monoclinic-phase (001) HfO2 on top of a-SiO2, O atom (bonded to 1 Si at 1.57 Å and 1 Hf at 2.00 Å with an angle of 152°; 3.1 Å from the defect's centre; 1.5 Å into the amorphous SiO2 from the interface) at an O vacancy with added 2 H (charge -2; 1.2 Å into the monoclinic HfO2 from the interface) in a stack by r²SCAN ΔSCF on HSE06 geometries (remark: atoms' shifts narrowly missed their lab check; one small model of the interface; includes this model's interface dipole) -> O 1s core-level shift relative to the mean binding energy inside the defect-free monoclinic HfO2 -0.71 eV